At the r2SCAN meta-GGA level, YAsS (Pnma, no. 62) shows a shear modulus of 60 GPa and a Young's modulus of 146 GPa.
According to r2SCAN meta-GGA, CsBSe3 (P21/c) has a shear modulus of 8 GPa and a Young's modulus of 20 GPa.
At the r²SCAN+rVV10 level, barium gallium germanide (Ba2GaGe) (Amm2, no. 38) shows a shear modulus of 19 GPa and a Young's modulus of 47 GPa.
According to r²SCAN+rVV10, NbRuB (Pmma) has a shear modulus of 149 GPa and a Young's modulus of 383 GPa.
According to r2SCAN meta-GGA, chalcopyrite AgInSe2 (I-42d, no. 122) has a shear modulus of 14 GPa and a Young's modulus of 37 GPa.
At the r2SCAN meta-GGA level, beryllium cobalt oxide (Be31CoO32) (Fmm2, no. 42) shows a shear modulus of 131 GPa and a Young's modulus of 325 GPa.
At the r²SCAN+rVV10 level, La4SbTe3 (I4/mmm, no. 139) shows a shear modulus of 29 GPa and a Young's modulus of 76 GPa.
At the r²SCAN+rVV10 level, Cs3Ag3Bi2 (R-3m) shows a shear modulus of 7 GPa and a Young's modulus of 20 GPa.
According to r2SCAN meta-GGA, intermetallic FeCoPd6 (P4/mmm, no. 123) has a shear modulus of 64 GPa and a Young's modulus of 171 GPa.
At the r2SCAN meta-GGA level, Fe3Co4 (I4/mmm) shows a shear modulus of 122 GPa and a Young's modulus of 306 GPa.
According to r2SCAN meta-GGA, radium ruthenium oxide (Ra3Ru2O7) (I4/mmm, no. 139) has a shear modulus of 58 GPa and a Young's modulus of 149 GPa.
At the r2SCAN meta-GGA level, intermetallic Pd4Sn (Cmmm, no. 65) shows a shear modulus of 35 GPa and a Young's modulus of 98 GPa.
According to r2SCAN meta-GGA, zirconium telluride (Zr2Te) (Pnma, no. 62) has a shear modulus of 53 GPa and a Young's modulus of 138 GPa.
According to r2SCAN meta-GGA, MoSi2-type Hf2Cu (I4/mmm, no. 139) has a shear modulus of 60 GPa and a Young's modulus of 156 GPa.
At the r²SCAN+U level, lanthanum yttrium titanium oxide (LaYTi2O6) (Pmc21, no. 26) shows a shear modulus of 68 GPa and a Young's modulus of 181 GPa.
According to r2SCAN meta-GGA, gadolinium rhodium telluride (GdRhTe) (Pnma, no. 62) has a shear modulus of 26 GPa and a Young's modulus of 71 GPa.